Ni3Al2F15 (nickel aluminum fluoride) (space group Cm)
functional: r²SCAN+U
enthalpy of formation: -2.6 eV atom⁻¹

hollandite KTi4O8
functional: DFT-PBE
enthalpy of formation: -2.9 eV atom⁻¹

Li2VBeH6 (lithium vanadium beryllium hydride) (space group P-1)
functional: DFT-r2SCAN
enthalpy of formation: -0.3 eV atom⁻¹

Ba2BiCoO6 (barium bismuth cobalt oxide) (space group I4/mmm)
functional: PBE+U
enthalpy of formation: -2.0 eV atom⁻¹

disodium oxide (space group Fm-3m)
functional: DFT-r2SCAN
enthalpy of formation: -1.4 eV atom⁻¹
lab value: formation enthalpy -99.4 kcal/mol (anti-fluorite, 298 K)

AgCuS4 (silver copper sulfide) (space group P21/c)
functional: DFT-PBE
enthalpy of formation: 0.0 eV atom⁻¹

Hf3Ti2Ni4Ir11 intermetallic (space group P4/mmm)
functional: DFT-r2SCAN
enthalpy of formation: -0.7 eV atom⁻¹

thorium nitride fluoride (space group F-43m)
functional: DFT-HSE06
enthalpy of formation: -2.9 eV atom⁻¹

Sr2ScF7 (strontium scandium fluoride) (space group P21/c)
functional: DFT-r2SCAN
enthalpy of formation: -4.3 eV atom⁻¹

RaRhO3 (radium rhodium oxide) (space group P63/mmc)
functional: DFT-r2SCAN
enthalpy of formation: -1.8 eV atom⁻¹

Zr4Ir7As6 (zirconium iridium arsenide) (space group Im-3m)
functional: DFT-PBE
enthalpy of formation: -0.5 eV atom⁻¹

Ca5MgB2N6 (space group Cmmm)
functional: DFT-r2SCAN
enthalpy of formation: -1.2 eV atom⁻¹

P2Se2S (space group Cmc21)
functional: HSE06+D3
enthalpy of formation: 0.0 eV atom⁻¹

LaCrOS2 (space group Pnma)
functional: DFT-PBE
enthalpy of formation: -1.9 eV atom⁻¹

Li2CdSi (lithium cadmium silicide) (space group F-43m)
functional: DFT-r2SCAN
enthalpy of formation: -0.2 eV atom⁻¹

Pb3Bi intermetallic (space group Pm-3m)
functional: DFT-r2SCAN
enthalpy of formation: 0.0 eV atom⁻¹

Li2B4O7 (space group I41cd)
functional: DFT-HSE06
enthalpy of formation: -2.5 eV atom⁻¹
lab value: formation enthalpy -3374.4 kJ/mol, or -2.6903 eV/atom (tetragonal, 298 K)

RbAlMo2O8 (space group P-3)
functional: DFT-r2SCAN
enthalpy of formation: -2.4 eV atom⁻¹

Sb2S3 (space group C2)
functional: DFT-r2SCAN
enthalpy of formation: -0.3 eV atom⁻¹
lab value: Sb2S3 (Pnma): formation enthalpy -36 kcal/mol (298 K)

rutile iron dioxide
functional: DFT-r2SCAN
enthalpy of formation: -1.4 eV atom⁻¹

cubic potassium hexachlorohafnate(IV)
functional: HSEsol
enthalpy of formation: -2.1 eV atom⁻¹
lab value: formation enthalpy -1957 kJ/mol (298 K)

Li7Lu8AuO16 (lithium lutetium gold oxide) (space group Pm)
functional: DFT-HSE06
enthalpy of formation: -2.9 eV atom⁻¹

Zr2NbC (zirconium niobium carbide) (space group P63/mmc)
functional: DFT-r2SCAN
enthalpy of formation: -0.4 eV atom⁻¹

nickel disulphide (space group Pnnm)
functional: HSE06+D3
enthalpy of formation: -0.7 eV atom⁻¹
lab value: NiS2 (Pa-3): formation enthalpy -131.4 kJ/mol (298 K)